Calculated properties

optB88-vdW//rev-vdW-DF2 gives SiI2N(CH3)2 adsorbed on C49 TiSi2(021) with Si termination (a < c < b setting) (remark: the same calculation in rev-vdW-DF2 missed its lab check; some starts fell apart, so it may be short-lived) a formation energy (against CH4(g), NH3(g), SiH4(g), HI(g) and H2(g)) of -1.51 eV. LAK on r2SCAN geometries predicts that an O atom (bonded to 3 In and 1 Zn; 2.89 Å from the defect) at an O vacancy holding two H (charge +2; as one H on metal and a hydroxyl; the missing O was bonded to 3 In and 1 Ga; nearest metals Ga at 1.7 Å, In at 2.3 Å, In at 2.6 Å, In at 2.9 Å and In at 3.3 Å) in amorphous mixed oxide of indium, gallium and zinc in the atomic proportions 3:1:1 (remark: such values missed their lab check; a learned potential made the glass) has a quadrupole coupling C_Q of ¹⁷O of 2.01 MHz. r2SCAN+rVV10 gives Au on Mo(110) in pseudomorphic registry (3 atomic layers) a work function of 5.33 eV, a shortest distance from the first layer to substrate Mo of 2.85 Å, a Bader charge per atom of the first layer of -0.26 e, a magnitude of the top layer's Hirshfeld spin moment per atom of 0.00 μB and a top layer's d-band centre relative to the Fermi level of -3.69 eV. DFT-HSE06 gives Mg on Hf's site next to N on O's site in monoclinic HfO2 in P21/c (charge +2, spin 1/2, on the O site with 3 Hf at a mean 2.08 Å, about C1 symmetry, nucleus: O with 1 N at 1.31 Å and 2 Hf at 2.15 to 2.44 Å, 1.31 Å from the atom with the most spin) a net p spin on the atom (in its PAW sphere) of 0.158 electrons. rev-vdW-DF2 gives surface-bound C2H5 on PtSi (011) in the b < a < c axis setting, Si-terminated a net Bader charge on the adsorbate of -0.60 e, a work function change on adsorption (one adsorbate per 1.58 nm²) of -0.22 eV and a highest harmonic wavenumber of the adsorbate of 3001 cm-1. transition-state theory on HSE06-D3(BJ)//r2SCAN+rVV10 gives the reaction O-H* + Hf(NMe2)4 → O-Hf(NMe2)3* + HNMe2 (Hf(NMe2)4 = tetrakis(dimethylamido)hafnium) at a full inhibitor layer of trimethoxy(propyl)silane (bound by Si(nPr)(OMe)3 + H* → SiC5H13O2* + CH4O; 2.8 per nm²), less one molecule per cell, on a-SiO2 (4.1 OH/nm²) (lateral cell area 1.45 nm², under 10 Pa of gas) (remark: not checked against measurements; one patch of a glass that a learned potential made; the slab has a lower form; with estimated vibrations) a log10 of the net rate per site in s⁻¹, ignoring competing reactions (150 °C) of 3.9, a log10 of the net rate per site in s⁻¹, ignoring competing reactions (250 °C) of 2.6 and a log10 of the net rate per site in s⁻¹, ignoring competing reactions (350 °C) of 1.5. B2GP-PLYP-D3(BJ)//ωB97X-D3(BJ) gives dissociative electron ionisation of an isolated MoOFCl molecule into MoOCl⁺, atomic fluorine and 2 outgoing electrons (remark: not checked against measurements) a thermochemical threshold energy at 0 K of 13.84 eV. DFT-r2SCAN gives a magnesium-on-indium substitution in ZnInGaO4 (indium gallium zinc oxide) in R3m, #160 (ordered approximant, net defect charge -1 e) a distance from Mg to O (the 3 nearest O) of 2.14 Å, a stretching force constant between Mg and O (the 3 nearest O) of 1.0 eV/Å², a distance from Mg to O (the 4th to 6th nearest O) of 2.16 Å and a stretching force constant between Mg and O (the 4th to 6th nearest O) of 0.8 eV/Å². DFT-r2SCAN predicts that Sr-doped polar orthorhombic ZrO2 (Pca2₁) with Sr on 3.12% of cation sites and charge-compensating vacancies on 1.56% of O sites ((111) layer under equibiaxial strain of -2%, one Zr31SrO63 special quasi-random cell, domain-wall-free switching with interchange of spacer and polar sublayers) (remark: not checked against measurements) has a switching barrier of 35.7 meV per formula unit, an energy of the reversed state relative to the start, with the dopants left in place of 29.8 meV per formula unit and a spontaneous polarization (half the charge switched along c) of 48.7 μC/cm². DFT-PBEsol gives indium-doped wurtzite GaN (16.7% of cation sites) ((0001) film, +3% biaxial strain, one Ga40In8N48 SQS) (remark: not checked against measurements) a longitudinal sound speed along c at open circuit of 7.07 km/s. r2SCAN on r2SCAN+rVV10 geometries predicts that a surface Mo atom (bonded to 2 O and 10 Mo, and to O of the adsorbate; 1.1 Å below the adsorbate-free surface's top heavy atom) beside intact adsorbed benzaldehyde on (110) surface of molybdenum with a 2×1 superstructure of oxygen in threefold hollows at half-monolayer coverage (adsorbate coverage of 0.89 per nm²) has a Bader charge of Mo (ground state) of 0.83 e and a Bader charge of Mo (with the core hole, counting its charge) of 0.36 e. PBEsol + Boltzmann transport with electron-phonon scattering gives rock-salt YS in Fm-3m (remark: the same calculation in r2SCAN missed its lab check on Hall coefficients for a constant mean free path) an ordinary weak-field Hall coefficient at 295 K (negative if electron-like) of -2.29 ×10⁻¹⁰ m³/C and a phonon-limited Hall mobility at 295 K of 12 cm²/(V s). scalar-relativistic r2SCAN gives a two-atom system of uncharged Kr and Ir in free space (lowest-lying state found, unrestricted orbitals) an expectation value of S² (1.4 Å apart) of 0.76, an expectation value of S² (1.5 Å apart) of 0.76, an expectation value of S² (1.6 Å apart) of 0.76, an expectation value of S² (1.8 Å apart) of 0.76, an expectation value of S² (2 Å apart) of 0.76 and an expectation value of S² (2.2 Å apart) of 0.80. ωB97X-D3(BJ) gives gaseous SiCl2(OSiMe3) (name: dichloro(trimethylsiloxo)silicon) a Si-Cl distance (center to ligand) of 2.057 Å, a Si-O distance (center to ligand) of 1.605 Å, a Cl-Si-Cl angle (at the central atom) of 107 degrees and a Cl-Si-O angle (at the central atom) of 110 degrees. r2SCAN ΔSCF on r2SCAN+rVV10 geometries predicts that a surface Ru atom (bonded to H and 9 Ru; 1.2 Å below the adsorbate-free surface's top heavy atom; one of 2 alike) beside intact adsorbed trisilylamine on Ru(0001) slab with an ordered (2×2) overlayer of O adatoms in threefold hcp positions (¼ monolayer) (adsorbate coverage of 0.99 per nm²) (remark: its lab check passed, but had no case like this; at best metastable, as a reacted form is lower) has a core-level Ru 3d5/2 binding energy (from the Fermi level, calibrated to one measured line) of 279.59 eV, a core-level Ru 3d5/2 binding-energy shift (relative to the substrate's own line) of -0.40 eV, an initial-state part of the Ru 3d5/2 shift (relative to the substrate's own line) of -0.39 eV and a final-state (screening) part of the Ru 3d5/2 shift (relative to the substrate's own line) of -0.01 eV. r2SCAN+rVV10 gives cation-deficient wurtzite AlN with 2.08% of cation sites vacant to compensate Hf on 6.25% of cation sites (zero pressure, single Al44Hf3N48 SQS realization, uniform (no nucleation or domain walls) switching through the layered hexagonal structure) (remark: not checked against measurements) a switching barrier of 177.8 meV per formula unit, an energy of the reversed state relative to the start, with the dopants left in place of 2.5 meV per formula unit and a spontaneous polarization (half the charge switched along c) of 128.2 μC/cm². HSE06 on r2SCAN geometries predicts that the coherent twin interface on the (111) plane in GaP (gallium(III) phosphide) in F-43m, #216 (rotation twin, n = 10×10²⁰ cm⁻³) (remark: not checked against measurements; the cell has little or no gap) has a fault energy of 15.4 mJ/m². PBEsol + Boltzmann transport with a constant mean free path gives Pd2CaAs2 in I4/mmm, #139 (after r2SCAN structural relaxation) (remark: not checked against measurements) a transverse orbital magnetoresistance Δρ/ρ (averaged over three axes, with field times mean free path at 100 T nm) of 0.55 %, a transverse orbital magnetoresistance Δρ/ρ (averaged over three axes, with field times mean free path at 1000 T nm) of 19 %, a longitudinal orbital magnetoresistance Δρ/ρ (averaged over three axes, with field times mean free path at 100 T nm) of 0.22 % and a longitudinal orbital magnetoresistance Δρ/ρ (averaged over three axes, with field times mean free path at 1000 T nm) of 9.2 %. r2SCAN-D4//ωB97X-D3(BJ) predicts that the dissociation of GeH2(OH)2 into GeH(OH)2 and H in the gas phase (remark: not checked against measurements) has a bond dissociation energy at 0 K of 3.33 eV. HSE06 on r2SCAN geometries gives substitutional C on the Si site at the 30° Shockley partial dislocation in Si (silicon) in Fd-3m, #227 (Burgers vector 1/6⟨112⟩, line along ⟨110⟩, glide plane (111), core structure: glide set, with its core atoms paired along the line, one defect per 15.4 Å of line) (remark: the same calculation in r2SCAN missed its lab check) a binding energy to the dislocation (positive if they attract, charge 0) of 0.66 eV. PBE0-D3(BJ)//ωB97X-D3(BJ) gives the gas-phase dissociative ionization e⁻ + Y(iPr-fmd)2 → Y(iPr-fmd)⁺ + iPr-fmd + 2 e⁻ (iPr-fmd: N,N'-diisopropylformamidinato) (remark: not checked against measurements) a thermochemical threshold energy at 0 K of 9.52 eV. r2SCAN+SOC gives PdAsS in P213, #198 (after r2SCAN structural relaxation) a product ρλ of resistivity and mean free path (constant mean free path) of 21.7 ×10⁻¹⁶ Ω m². DFT-r2SCAN gives a substitutional calcium atom in C (carbon) in Fd-3m, #227 (charge state -2) a displacement of Ca from the lattice site of 0.00 Å. r2SCAN-D4//ωB97X-D3(BJ) gives the gas-phase ion-pair formation e⁻ + n-C3F7 → C2F5⁺ + CF2⁻ + e⁻ (parent molecule: heptafluoropropyl radical) (remark: not checked against measurements) a thermochemical threshold energy at 0 K of 11.30 eV. TASK on r2SCAN geometries gives the (0001) I3 (T2) stacking fault in AlN (aluminum nitride) in P63mc, #186 (repeat distance 50 Å) (remark: not checked against measurements) a computed band gap narrowing of 0.387 eV, a valence band edge relative to the perfect crystal's of 0.063 eV and a conduction band edge relative to the perfect crystal's of -0.324 eV. B3LYP-D4/C-PCM gives the second transition state in the aqueous cleavage of the P-O bond of PO(OH)2-OSi(OH)3 (a cluster model of phosphosilicate glass) by water (3 further explicit waters, in pure water, associative path; at this point: H transfer) a P-O distance (bond to the leaving group) of 1.771 Å and a magnitude of the imaginary frequency of 597 cm-1. r2SCAN+rVV10 predicts that a single Ru adatom on Cu(111) with 0.25 ML Ag substituted into the top layer (remark: this method missed its lab check on metal adatoms; the added element's arrangement is assumed) has an adsorption energy from the free atom (negative if bound) of -3.688 eV. LAK on r2SCAN geometries gives an O atom (bonded to 4 In; 2.90 Å from the defect) at interstitial H (charge +1; as a hydroxyl; nearest metals In at 2.5 Å, In at 2.6 Å, In at 2.7 Å, In at 2.8 Å and In at 3.0 Å) in a-In2O3 (remark: such values missed their lab check; a learned potential made the glass) a quadrupole coupling C_Q of ¹⁷O of 2.14 MHz. PBEsol (partly with r2SCAN force constants) + T-matrix and Boltzmann transport predicts that a scandium-on-gallium substitution in zinc-blende gallium(III) arsenide in F-43m, #216 (electrically neutral) (remark: the same calculation in r2SCAN missed its lab check; from a small supercell, whose images affect the defect strongly) has a threshold defect concentration (lowering the lattice thermal conductivity at 300 K by 10%) of 7.2e+18 cm⁻³ and a threshold defect concentration (lowering the lattice thermal conductivity at 300 K by 50%) of 1.7e+20 cm⁻³. rev-vdW-DF2 predicts that the elementary step *Al(CH3CH(CH2)CH3) + *H → *Al + *CH3CH(CH3)CH3 on the Al/Sc termination of Al3Sc(111) (remark: this method puts whole depositions too far uphill) has a reaction energy (each species adsorbed separately) of 0.12 eV. r2SCAN ΔSCF on r2SCAN+rVV10 geometries predicts that a surface Ir atom (bonded to 9 Ir, and to Mo of the adsorbate; level with the adsorbate-free surface's top heavy atom) beside intact adsorbed MoCl5 on bare Ir(111) (coverage 0.98 per nm²) (remark: its lab check passed, but had no case like this; may be in another magnetic state) has a core-level Ir 4f7/2 binding energy (from the Fermi level, calibrated to one measured line) of 60.31 eV, a core-level Ir 4f7/2 binding-energy shift (relative to the substrate's own line) of -0.50 eV, an initial-state part of the Ir 4f7/2 shift (relative to the substrate's own line) of -0.33 eV and a final-state (screening) part of the Ir 4f7/2 shift (relative to the substrate's own line) of -0.17 eV. HSE06 on r2SCAN geometries gives an O atom (bonded to 2 In and 2 Zn; 2.71 Å from the defect) at an O vacancy holding one H (charge +1; as H on metal; the missing O was bonded to 1 In, 1 Ga and 2 Zn; nearest metals Zn at 1.9 Å, Zn at 1.9 Å, In at 2.3 Å, Ga at 2.9 Å and Ga at 3.6 Å) in amorphous mixed oxide of indium, gallium and zinc in the atomic proportions 1:1:2 (remark: such values missed their lab check; a learned potential made the glass) a quadrupole coupling C_Q of ¹⁷O of -1.89 MHz.